## BeCdZnS₃ (Cm)
r²SCAN results
remark: without LO-TO splitting
highest optical phonon frequency at Γ: 529 cm-1